Task: estimate the SevenNet-0 (machine-learned potential) result for Sn2Ge3Se2Te3 in Cm.
Answer: shear modulus (Hill average) 12.03 GPa, Young's modulus (Hill average) 30.66 GPa, Poisson's ratio (Hill average) 0.275, longitudinal speed of sound in a polycrystal 2.609 km/s, transverse speed of sound in a polycrystal 1.454 km/s and elastic Debye temperature 156.7 K

Task: estimate the r2SCAN+rVV10 result for NiO₈ICl in R3, no. 146.
Answer: formation energy -0.2 eV per atom

Task: estimate the r2SCAN+D3(BJ) result for neutral Vac_Ga in spinel CdGa₂O₄ in Fd-3m, no. 227 (calculated in a cell of 28 atoms).
Answer: net spin moment of the cell 3 μB and largest spin moment on one atom 0.399 μB

Task: estimate the PBE result for ZrTi3Si4 in Pm.
Answer: density of states within about 0.4 eV of the Fermi level 0.411 states/eV per atom

Q: What does LDA give for W₂MoSi₆ in Immm, no. 71 (remark: doubtful)?
A: The density of states within about 0.2 eV of the Fermi level is 0.090 states/eV per atom.

Q: What does PBEsol give for the (110) surface of L21 Ru₂FeSn (film thickness 6.5 Å)?
A: The mean distance to the nearest neighbour is 2.581 Å, the distance between the film's outermost nuclei is 4.911 Å and the shortest distance between two atoms is 2.538 Å.

Q: What does RPBE give for Ge₄AlSi₂₇ in P1, no. 1?
A: The calculated widest gap near the Fermi level is 0.578 eV and the calculated gap between filled and empty levels is 0.000 eV.

Q: What does r2SCAN give for PtNiCuAl₃ in P4mm, no. 99?
A: The lattice constant a is 2.987 Å and the lattice constant c is 8.759 Å.

Q: What does revPBE give for a (110)-oriented film of GaCo (about 12 Å thick, with titanium in place of the outermost gallium)?
A: The density of states within about 0.2 eV of the Fermi level is 0.837 states/eV per atom.

Q: What does PBE+D3(BJ) give for I substituting for Se (site 3 of 3) in Ta2SSe3 in P3m1 (1 in 12)?
A: The substitution energy is 0.0 eV.

Task: estimate the PBEsol result for hcp Ru in P63/mmc.
Answer: density of states within about 0.2 eV of the Fermi level 0.770 states/eV per atom

Q: What does PBE give for ScNbB₂ in Pmn2₁, no. 31?
A: The formation energy is -0.6 eV per atom.

Q: What does revTPSS give for dyscrasite (Ag₃Sb) in Pmm2, no. 25?
A: The density of states within about 0.4 eV of the Fermi level is 0.293 states/eV per atom.

Task: estimate the revTPSS result for C_N (site 2 of 4) in α-Si₃N₄ (1 out of 16).
Answer: calculated gap between filled and empty levels 0.147 eV

Task: estimate the PBEsol result for neutral Tiᵢ in BaTiO₃ in C222₁, no. 20 (calculated in a cell of 30 atoms) (remark: doubtful: the moment doesn't fit the electron count, so bands are partly filled on this k-mesh).
Answer: net spin moment of the cell 0.883 μB and largest spin moment on one atom 0.350 μB

Task: estimate the PBE+D3(BJ) result for a 2D sheet of SnCuO₂ in P4mm, no. 99 (4-layer stack) (remark: doubtful).
Answer: cleavage energy 0.4 J/m²

Q: What does MACE-MPA-0+D3(BJ) (machine-learned potential) give for the (11-20) surface of ferroelectric LiNbO3 in R3c (5.1 Å film)?
A: The surface energy is 1.2 J/m².

Q: What does PBE give for the (010) surface of TiNbO₄ in Cmmm, no. 65 (film thickness 10.2 Å)?
A: The surface energy is 0.5 J/m².

Q: What does PET-OMAD-S (machine-learned potential) give for the (001) surface of MgAg₂ in Cmcm, no. 63 (film thickness 9.5 Å)?
A: The surface energy is 0.9 J/m².

Task: estimate the rSCAN result for a (11-20) film of AlN (about 11 Å thick).
Answer: ionization potential 6.1 eV

Task: estimate the PET-OMat-S (machine-learned potential) result for the (111) surface of L12 ScPd3 in Pm-3m (6.8 Å film).
Answer: surface energy 1.4 J/m²

Task: estimate the LDA result for neutral Vac_C (site 1 of 5) in 15R-SiC (calculated in a cell of 40 atoms).
Answer: mean outward shift of the defect site's first shell of neighbours 0.009 Å and largest shift of a host atom 0.097 Å

In the lab, GeO2 (amorphous) shows an optical gap of 5.6 eV (absorption edge, fused glass).
Task: estimate the HSE06@PBE result for alpha-PbO2-type GeO₂.
Answer: calculated band gap 3.6 eV

Task: estimate the PBE result for Cs₂PbCdBr₃Cl₃ in Cmmm, no. 65.
Answer: hole mass (harmonic mean over directions) 0.349 m_e